Computed values

With DFT-r2SCAN, we obtain for Zr2MgH6 (P-3m1, #164) a density of 4.35 g/cc, a formation energy with respect to competing phases of 21 meV/atom, a cohesive energy E_c of 3.52 eV atom⁻¹ and a total density of states (TDOS) at E_F of 0.13 per eV per atom. With DFT-r2SCAN, we obtain for Al18Fe8Si5 (R-3, #148) an electronic part of the relative permittivity at the r²SCAN level of 32.24. Calculations on bismutocolumbite (bismuth niobate) with r2SCANh, of the electrons alone, at long wavelengths yield a refractive index anisotropy (Δn) of 0.065 and a refractive index (RI) of 2.287. Calculations on Re2BeB2 (P4/mbm) with DFT-r2SCAN (remark: with spin-orbit coupling) yield a formation energy with respect to competing phases of 55 meV/atom. Calculations on NH4Ga4F12 (I-43m, #217) with DFT-r2SCAN yield a net magnetization of 0.00 μB per atom. Calculations on VSnMgO3F3 (Pca21, #29) with DFT-r2SCAN yield a bulk modulus B of 143 GPa. Calculations on Ru4Ba11KH24O3F (P4/m, #83) with r2SCAN with the gap of HSE06, with independent particles yield a k_film(193 nm) of 1.23 and a refractive index n of the film at 193 nm of 2.20. Calculations on AuSr4Ba (C2/c, #15) with DFT-r2SCAN yield a volume of 51.1 A^3/atom. Calculations on PtSrO3 (Cmcm, #63) (temperature: 300) with Boltzmann equation in PET-MAD, on a structure that the potential relaxed and DFT didn't yield a directionally averaged lattice contribution to the thermal conductivity at 300 K (MLFF + BTE) of 28.82 W/m-K, a lattice thermal conductivity along the most conductive direction at 300 K from the Boltzmann transport equation with a machine-learned potential of 47.43 W/m-K, a MLIP-BTE phonon thermal conductivity at 300 K, minimised over all directions of 14.10 W/m-K, a κ_L anisotropy (max/min) at 300 K from the phonon BTE with an ML potential of 3.36, a mean phonon thermal conductivity κ_ph at 300 K for isotopically pure material (Boltzmann transport, machine-learned force field) of 29.22 W/m-K and an average phonon linewidth-to-frequency ratio at 300 K from the Boltzmann transport equation with a machine-learned interatomic potential of 0.83 %. Calculations on RuOCl4 (I4, #79) with HSE06+D3 yield a ΔE_f of -0.50 eV atom⁻¹. Calculations on neodymium(III) arsenate (P21/c, #14) with DFT-HSE06 (remark: 4f levels left out) yield a theoretical lowest direct bandgap of 6.34 eV and a theoretical band gap in the presence of spin-orbit coupling of 6.27 eV. With r2SCAN+rVV10, we obtain for brucite (magnesium dihydroxide) a net magnetization of 0.00 μB per atom. With r2SCAN+U, we obtain for HfMnLa2O6 (P21/c, #14) a ΔE_f of -3.51 eV atom⁻¹. Calculations on AlBe3AsTe3 (Pmn21, #31) with HSEsol yield an ε(0) of 8.9. With r2SCAN+rVV10, we obtain for SbI2 (Fd-3m, #227) an ω_p,a of 1.89 eV, a plasma frequency along the b axis of 1.89 eV, a plasma frequency for light polarized along c of 1.89 eV and a maximum plasma frequency over all directions of 1.89 eV. With r2SCAN+rVV10, we obtain for KB18N21 (Pm, #6) a density of 2.14 g/cc, a formation energy with respect to competing phases of 21 meV/atom and a cohesive energy E_c of 6.65 eV atom⁻¹.